| Crystal | Space group | Case | Method | Calculated Eg [eV] |
|---|---|---|---|---|
| Mg6NbV2Pb3 | C2/m | constrained to the Mg6Ti2NbPb3 lattice | r2SCAN+rVV10 | 0.00 |
| TiVC2 | P63/mmc | - | HSE06 | 0.00 |
| InGa2P3 | C2221 | - | r2SCAN | 1.71 |
| Cd2Sn2NAs3 | C2 | - | r2SCAN | 0.00 |
| Y2NiSi | Amm2 | - | vdW-DF3-opt2 | 0.00 |
| Sn3S5Se | Cm | - | HSE06+D3(BJ) | 1.91 |
| LaBiAl2O6 | Imm2 | +1.5% axial strain in the [100] direction | TASK | 4.80 |
| In3Al2AsSb4 | R3m | - | HSE06 | 0.31 |